At the rev-vdW-DF2 level, bond cleavage in adsorbed SiIN(CH3)2 yielding SiN(CH3)2* + I* on the Mo/Si termination of tetragonal MoSi2(110) (remark: the saddle has no imaginary mode on a rigid slab) shows a silicon-iodine distance in the activated complex (bond being broken) of 3.19 angstrom, a net Bader charge of the adsorbate at the transition state of -0.33 e and a ZPE correction to the forward barrier of -0.03 eV.
At the rev-vdW-DF2 level, the reaction SiH2I2* → SiH2I* + I* on Si-terminated MnP-type RhSi(011) (axes b < a < c) precovered with 10.1 F per nm² (1.58 nm² surface supercell) (remark: the layer has a lower arrangement that the search missed; the barrier may be too high, as the path starts above the reactants' lowest state; the surface itself rearranges; counts from the reactant's rearranged layer; the top may be too high, as its layer is in a higher form than the reactant's; may include a further rebuilding of the surface) shows a silicon-iodine distance in the activated complex (bond being broken) of 2.69 angstrom, a rigid-slab imaginary frequency at the first-order saddle point, given as a positive number of 87 cm⁻¹, a net Bader charge of the adsorbate at the transition state of 0.57 e and a ZPE correction to the forward barrier of 0.00 eV.